{"compound": "Li2MnSiO4", "space_group": "Fmm2", "system": "(100) in-plane biaxial strain of -0.5%", "method": "MACE-MPA-0 (machine-learned potential)", "strain energy E_s [meV per atom]": 0.226, "average of the two in-plane principal stresses (tension taken as positive) [GPa]": -0.673}
{"compound": "TaRu", "space_group": "P4/mmm", "system": "+3.6% uniaxial strain along [100], other dimensions held", "method": "DFT-PBE", "density of states within about 0.2 eV of the Fermi energy [states/eV per atom]": 1.073, "avg. Fermi velocity v_F [10⁵ m/s]": 4.395, "strain energy E_s [meV per atom]": 21.47, "σ_uniaxial (tensile > 0) [GPa]": 11.72}
{"compound": "L10 AuAg", "space_group": "P4/mmm", "system": "-3% [100] uniaxial strain", "method": "PBE+D3(BJ)", "V/N [Å^3/atom]": 16.8}
{"compound": "ordered Sc0.5In0.25Al0.25N", "space_group": "C2/m", "system": "ε = +2.4% along [100], all other strain components zero", "method": "DFT-PBE", "average nearest-neighbor distance [angstrom]": 2.190, "shortest center-to-vertex distance in the In coordination polyhedron [angstrom]": 2.275, "maximum distance from In to its first-shell neighbors [angstrom]": 2.329}